DFT results

[Pb(C3H2O4)2(H2O)]2- (solvent: water), distorted seesaw, singlet, ligand bound by 3 carboxyl O; ligand, in any protonation state: malonate | ωB97M-V/SMD//B3LYP-D4 with no outer waters | intrinsic atomic orbital (IAO) charge of the Pb atom: 1.23 e | mean intrinsic atomic orbital charge per malonate ligand: -1.62 e | q_IAO(H2O ligand): 0.01 e | maximum hydrogen IAO charge: 0.408 e